DFT results

According to hybrid DFT (HSE06), Ge on Si's site next to interstitial Na in α-quartz SiO2 (P3221) (net spin 0 μB at charge +1 and 1 μB at charge 0, in a metastable form at charge +1) (remark: one charge is never the lowest (negative U); one vibration describes it poorly; such barriers missed their lab check, and real ones can be far lower) has an Eb,p (classical, CC diagram, q = 0 before capture) of 1.93 eV.
At the DFT (r2SCAN) level, O on N's site next to interstitial H in wurtzite AlN (P63mc) (net spin 0 μB at charge +2 and 1 μB at charge +1, in a metastable form at charge +2) (remark: one charge is never the lowest (negative U); the pair isn't bound at some charges; the carrier changes its orbital on the way; one vibration describes it poorly; from an extrapolated curve; such barriers missed their lab check, and real ones can be far lower) shows a classical activation energy for electron capture at charge +2, from the CC diagram of 0.05 eV, a Marcus activation energy for electron capture by the defect in charge state +2 of 0.05 eV and a Marcus hole-capture barrier, q = +1 of 0.01 eV.
According to DD-r2SCAN, a Sr atom occupying a Hf lattice site in HfZrO4 (Pc, no. 7) (net magnetization 2 μB (q = +2), 1 μB (q = +1)) (remark: the same atoms are lower as another defect; the host also self-traps holes; from an extrapolated curve; such barriers missed their lab check, and real ones can be far lower) has an Eb,p (classical, CC diagram, q = +1 before capture) of 0.02 eV and a Marcus hole-capture barrier, q = +1 of 0.03 eV.